Calculated properties

r2SCAN run on SrMoO4 in I41/amd finished: mean electron mass = 1.22 electron masses